formula & case & functional & remark & result \\
\hline
amorphous In$_{2}$O$_{3}$ & In atom (bonded to 6 O; 3.77 Å from the defect) at interstitial H (charge +1; as a hydroxyl; nearest metals In at 2.5 Å, In at 2.6 Å, In at 2.7 Å, In at 2.8 Å and In at 3.0 Å) & HSE06 on r2SCAN geometries & such values missed their lab check, which had only other elements; a learned potential made the glass & quadrupole coupling C_Q of ¹¹⁵In 145 MHz \\
amorphous In-Ga-Zn-O (In:Ga:Zn = 4:1:1) & In atom (bonded to 5 O; 3.20 Å from the defect) at an O vacancy holding one H (charge +1; as H on metal; the missing O was bonded to 3 In; nearest metals In at 2.1 Å, In at 2.2 Å, In at 2.2 Å, In at 3.0 Å and In at 3.5 Å) & LAK on r2SCAN geometries & such values missed their lab check, which had only other elements; a learned potential made the glass & quadrupole coupling C_Q of ¹¹⁵In 235 MHz \\
a-InZnO (In:Zn = 2:1) & In atom (bonded to 6 O; 3.71 Å from the defect) at an O vacancy holding one H (charge -1; as H on metal; the missing O was bonded to 4 In; nearest metals In at 2.0 Å, In at 2.2 Å, In at 2.3 Å, In at 2.6 Å and Zn at 3.5 Å) & LAK on r2SCAN geometries & such values missed their lab check, which had only other elements; a learned potential made the glass; it may ionize in a larger cell; metals trap two of the electrons, and in HSE06 such forms are almost never as stable as charge +1; the sign means little, as η is near 1 & quadrupole coupling C_Q of ¹¹⁵In 107 MHz \\
a-InGaO (In:Ga = 2:1) & In atom (bonded to 5 O; 3.17 Å from the defect) at an O vacancy (charge 0; the missing O was bonded to 2 In and 1 Ga; nearest metals Ga at 1.5 Å, In at 1.9 Å, In at 2.4 Å, In at 3.2 Å and Ga at 3.3 Å) & r²SCAN & such values missed their lab check, which had only other elements; a learned potential made the glass & quadrupole coupling C_Q of ¹¹⁵In 184 MHz; field-gradient asymmetry η 0.09 \\
a-InGaO (In:Ga = 3:1) & In atom (bonded to 5 O; 3.41 Å from the defect) at interstitial H (charge -1; as H on metal; nearest metals In at 1.8 Å, In at 1.9 Å, Ga at 2.8 Å, In at 3.1 Å and In at 3.4 Å) & LAK on r2SCAN geometries & such values missed their lab check, which had only other elements; a learned potential made the glass; usually not the lowest form at this charge; the sign means little, as η is near 1 & quadrupole coupling C_Q of ¹¹⁵In -235 MHz \\
a-InZnO (In:Zn = 5:1) & In atom (bonded to 6 O; 2.53 Å from the defect) at interstitial H (charge +1; as a hydroxyl; nearest metals Zn at 2.3 Å, Zn at 2.3 Å, In at 2.5 Å, In at 2.6 Å and In at 2.7 Å) & HSE06 on r2SCAN geometries & such values missed their lab check, which had only other elements; a learned potential made the glass & quadrupole coupling C_Q of ¹¹⁵In -288 MHz \\
a-InGaO (In:Ga = 1:1) & In atom (bonded to 4 O; 3.51 Å from the defect) at an O vacancy (charge 0; the missing O was bonded to 1 In and 2 Ga; nearest metals Ga at 1.5 Å, Ga at 1.7 Å, In at 2.3 Å, In at 3.5 Å and In at 3.6 Å) & HSE06 on r2SCAN geometries & such values missed their lab check, which had only other elements; a learned potential made the glass & quadrupole coupling C_Q of ¹¹⁵In 339 MHz \\